Q: What does r2SCAN meta-GGA give for diffusion of the interstitial N along the coincidence interface of RuAl(110) with O-terminated α-quartz SiO2(0001) (10:6 heterointerface supercell, azimuthal angle 0°, misfit strain of 1.1% and -1% accommodated in SiO2) (remark: this method missed its lab check; an idealized interface; the host has moments that may be an artifact; not relaxed in its magnetic state; the interface was relaxed in a higher electronic state)?
A: The point-defect segregation energy from bulk RuAl (negative if exothermic) is -1.53 eV.